Pt2Ni3B2 (platinum nickel boride) [C2/m, monoclinic]; PET-OMat-S (machine-learned potential); volume: 10.7 Å³/atom